Calculated properties

β-Si3N4(0001) with 6.0 NH2 and 6.0 NH per nm², band of the antisymmetric N-H stretch of NH2 bonded to Hf (the lower in wavenumber of 2 such; one mode per cell) at the reacting site after the step N-H* + N-Hf(NH2)3* → (N)2Hf(NH2)2* + NH3 (earlier: HfCl4 binds at N-H and loses Cl as HCl, then NH3 replaces the grafted group's Cl with NH2, releasing HCl (three times)), 1.5 nm² cell by rev-vdW-DF2 (remark: the product may have lower forms) -> mean length of the stretching bonds 1.025 Å
SiO₂(101) (α-cristobalite, 4.9 single silanols/nm²), band of the Si-O stretch of O bonded to Ru and Si (one mode per cell) at the reacting site after the step O-Ru(C5H5)* + H2O → O-Ru(OH)* + CpH (earlier: RuCp2 binds at O-H and loses Cp as CpH), cell area 1.6 nm² by rev-vdW-DF2 (remark: the product may have lower forms) -> mean length of the stretching bonds 1.620 Å
amorphous InGaZnO₄ with a surface OH density of 6.9 nm⁻², band of the antisymmetric N-C stretch of CH3 bonded to N (mixed with the rock of CH3 bonded to N; one mode per cell) at the reacting site before the step O-H* + O-SiMe2(NMe2)* → (O)2SiMe2* + HNMe2 (earlier: SiMe2(NMe2)2 binds at O-H and loses NMe2 as HNMe2), cell area 1.2 nm² by r²SCAN+rVV10 (remark: one small patch, and a learned potential made the glass) -> mean length of the stretching bonds 1.465 Å, Cartesian force constant between the bond's two atoms (along the bond) 19.0 eV/Å², share of the named motion in the band 62 %
bare W(110) surface, band of the C-H stretch of CH bonded to two C and two W (mixed with the C-H stretch of CH bonded to two C and W; 2 modes per cell) at the reacting site after the step RuCp2 → Ru(C5H5)* + C5H5*, cell area 1.1 nm² by rev-vdW-DF2 (remark: the product may have lower forms) -> mean length of the stretching bonds 1.092 Å
clean α-Al₂O₃(0001) surface, band of the C-H stretch of CH3 bonded to Si (the higher in wavenumber of 2 such; one mode per cell) at the reacting site after the step SiMe3Cl → SiMe3* + Cl*, cell area 1.4 nm² by PBEsol (remark: other bonds also changed, which the equation doesn't show; the product may have lower forms) -> mean length of the stretching bonds 1.108 Å
clean Si(001)-2×1, band of the antisymmetric C-H stretch of CH3 bonded to Ge (2 modes per cell) at the reacting site after the step GeH3CH3(g) → GeH2CH3* + H* (at the two atoms of one dimer (bare Si and bare Si)), 2.4 nm² cell by PBEsol (remark: the product may have lower forms) -> mean length of the stretching bonds 1.101 Å
hydroxylated hexagonal La₂O₃(0001) at a coverage of 10.0 OH per nm², band of the Hf-O stretch of OH bonded to Hf and two La (mixed with the skeletal bend at La bonded to eight O; one mode per cell) at the reacting site after the step O-HfCl3* + H2O → O-HfCl2(OH)* + HCl (earlier: HfCl4 binds at O-H and loses Cl as HCl), cell area 1.2 nm² by rev-vdW-DF2 (remark: one of several forms of this termination; the product may have lower forms) -> mean length of the stretching bonds 2.105 Å
bare Mo(110) surface, band of the antisymmetric Ta-Cl stretch of Cl bonded to Mo and Ta (mixed with the symmetric Mo-Cl stretch of Cl bonded to three Mo; one mode per cell) at the reacting site after the step TaCl5 → TaCl4* + Cl*, cell area 1.1 nm² by r²SCAN+rVV10 (remark: the product may have lower forms) -> mean length of the stretching bonds 2.415 Å, Cartesian force constant between the bond's two atoms (along the bond) 7.4 eV/Å², share of the named motion in the band 61 %
bare Rh(111) surface, band of the Mo-O stretch of O bonded to Mo (one mode per cell) at the reacting site after the step MoO2Cl* → MoO2* + Cl* (earlier: MoO2Cl2 dissociates at its bond to Cl), cell area 1.0 nm² by r²SCAN+rVV10 (remark: the product may have lower forms) -> mean length of the stretching bonds 1.696 Å, Cartesian force constant between the bond's two atoms (along the bond) 45.1 eV/Å²
(2×2)-O/Ru(0001), 0.25 ML in hcp hollow sites, band of the symmetric N-C stretch of CH3 bonded to N (4 modes per cell) at the reacting site after the step Hf(NMe2)4 → Hf(NMe2)3* + NMe2*, cell area 1.0 nm² by r²SCAN+rVV10 (remark: the product may have lower forms) -> mean length of the stretching bonds 1.461 Å, Cartesian force constant between the bond's two atoms (along the bond) 18.6 eV/Å²
clean (-111) surface of HfO₂ in the monoclinic phase, band of the symmetric C-H stretch of CH3 bonded to Si (the lower in wavenumber of 2 such; one mode per cell) at the reacting site after the step SiMe3Cl → SiMe3* + Cl*, cell area 1.3 nm² by rev-vdW-DF2 (remark: the product may have lower forms) -> mean length of the stretching bonds 1.109 Å
bare Ir(111) surface, band of the C-H stretch of CH bonded to two C, Ir and Ru (one mode per cell) at the reacting site after the step Ru(EtCp)2 → C14H17Ru* + H* (Ru(EtCp)2 dissociates at a C-H bond of an ethyl's CH3), cell area 1.0 nm² by rev-vdW-DF2 (remark: the product may have lower forms) -> mean length of the stretching bonds 1.146 Å
adsorbate-free Si₀.₅Ge₀.₅(001)-2×1, band of the Si-Si stretch of SiH3 bonded to Si (mixed with the motion of the slab's own bonds; one mode per cell) at the reacting site after the step Si2H6(g) → Si2H5* + H* (at the two atoms of one dimer (bare Si and bare Si)), cell area 2.5 nm² by PBEsol (remark: the product may have lower forms) -> mean length of the stretching bonds 2.342 Å